ZrSnO4 (zirconium tin oxide) (space group I41/a) by DFT-PBE => Γ-point frequency of the computational cell's topmost phonon branch 665.4 cm^-1
CuAgAl2S2Se2 (space group P1) by DFT-PBE => Γ-point frequency of the computational cell's topmost phonon branch 411.8 cm^-1, enthalpy of mixing ΔH_mix from the Cc end members CuAlSSe and AgAlSSe 10.66 meV per atom, hole conductivity effective mass (directional harmonic mean) 0.543 mₑ
SnGeSTe (space group Cm) by MACE-MPA-0 (machine-learned potential) => Γ-point frequency of the computational cell's topmost phonon branch 199.4 cm^-1
Si2SnGe (space group P31m) by r2SCAN+rVV10 => Γ-point frequency of the computational cell's topmost phonon branch 457.8 cm^-1, enthalpy of mixing ΔH_mix from the P-6m2 end members SiGe and SiSn 12.80 meV per atom
InAlN2 (space group P3m1) by r2SCAN+D3(BJ) => Γ-point frequency of the computational cell's topmost phonon branch 732.9 cm^-1
GaSb (gallium antimonide) by DFT-PBE (remark: doubtful) => Γ-point frequency of the computational cell's topmost phonon branch 194.8 cm^-1
ordered Al0.75Ga0.25As (space group P-43m) by DFT-PBEsol => Γ-point frequency of the computational cell's topmost phonon branch 371.5 cm^-1
Al3BN4 (space group P-43m) by DFT-PBE => Γ-point frequency of the computational cell's topmost phonon branch 754.6 cm^-1, enthalpy of mixing ΔH_mix from the F-43m end members BN and AlN 219.1 meV per atom
AlB3P4 (space group P-43m) by SevenNet-l3i5+D3(BJ) (machine-learned potential) => Γ-point frequency of the computational cell's topmost phonon branch 754.1 cm^-1, enthalpy of mixing ΔH_mix from the F-43m end members BP and AlP 136.8 meV per atom
Li2In2Ta3NbN8 (space group C222) by SevenNet-0 (machine-learned potential) => Γ-point frequency of the computational cell's topmost phonon branch 527.5 cm^-1, enthalpy of mixing ΔH_mix from the I-4m2 end members LiInTa2N4 and LiInNb2N4 -7.926 meV per atom
ZrGeSi4N8 (space group Pm) by MACE-MPA-0+D3(BJ) (machine-learned potential) => Γ-point frequency of the computational cell's topmost phonon branch 947.1 cm^-1
K2TaNbO6 (potassium tantalum niobium oxide) (space group Fm-3m) by DFT-PBE => Γ-point frequency of the computational cell's topmost phonon branch 866.4 cm^-1